Q: What does DFT (r2SCAN) give for GaAlAs2 (P-4m2) with Si on 6.25% of the As sites (1.4×10²¹ cm⁻³) (ordered alloy, periodic array of neutral dopants, at the undoped r2SCAN lattice, site symmetry mm2) (remark: not checked against measurements)?
A: The average distance from Si to its nearest neighbors is 2.409 Å, the shortest distance from Si to an atom in its first coordination shell is 2.390 Å, the longest Si nearest-neighbor bond length is 2.429 Å, the Si off-center displacement is 0.00 Å and the average first-nearest-neighbor (1NN) distance at the host site prior to substitution is 2.457 Å.

Q: What does DFT (r2SCAN) give for BAs:Si (F-43m, [Si] = 2.3×10²¹ cm⁻³, 6.25% of the As sublattice) (periodic doping, neutral charge state, lattice vectors held at pristine r2SCAN values, -43m symmetry at the dopant) (remark: not checked against measurements)?
A: The average distance from Si to its nearest neighbors is 2.039 Å, the Si off-center displacement is 0.00 Å and the average first-nearest-neighbor (1NN) distance at the host site prior to substitution is 2.072 Å.

Task: estimate the DFT (r2SCAN) result for GaAlAs2 (P-4m2) doped with silicon to 3.4×10²⁰ cm⁻³ (3.12% of the aluminum sites) (chemically ordered alloy, ordered neutral dopants, lattice constants fixed at pristine r2SCAN values, dopant site symmetry -42m) (remark: not checked against measurements).
Answer: average distance from Si to its nearest neighbors 2.398 Å, Si off-center displacement 0.00 Å and average first-nearest-neighbor (1NN) distance at the host site prior to substitution 2.454 Å